Within ωB97M-V//ωB97X-D3(BJ), the gas-phase dissociative electron attachment e⁻ + Ir(acac)(chd) → Ir(chd) + acac⁻ (acac: acetylacetonato, chd: 1,3-cyclohexadiene) (remark: not checked against measurements) is found to have a thermodynamic threshold energy at 0 K of 2.52 eV.